- amorphous Si64Li19Mg17 oxide: r²SCAN with HSE06's shift (remark: a learned potential made the glass) calculated Tauc bandgap Eg 6.383 eV, refractive index at 633 nm 1.526